1. initially clean m-WO3(001) with substitutional S_O at an areal density of 0.9 nm⁻², 1.08 nm^2 surface supercell: r2SCAN+rVV10 (remark: from a provisional projection) average S–W ICOHP of added S bonded to 1 W -8.54 eV, ⟨ICOBI⟩(S–W), added S, CN_W = 1 2.02